Simulation summary

1. single Mn adatom on monolayer h-BN under 1.5% of biaxial tension: r2SCAN+rVV10 distance to the nearest B atom (at its lowest site) 3.71 Å, height above the clean surface's outermost atom (at its lowest site) 3.45 Å, Bader charge (at its lowest site) 0.05 e, magnitude of its Hirshfeld spin moment (at its lowest site) 5.02 μB